Calculated properties

Cd3Zn2S3Se2 (Cm), +0.75% uniaxial strain along [001] by r2SCAN → electron band mass 0.14 mₑ
BAlAsN (P3m1) by LDA → electron band mass 0.27 mₑ
GeSc₂Te₄ (I4̄m2) by PBE (remark: doubtful: the gap is so narrow that the bands may be inverted) → electron band mass 0.40 mₑ
magnesium silicon nitride (MgSiN₂) (R3m), fixed MgGeN₂ cell by PBE+D3(BJ) → electron band mass 0.22 mₑ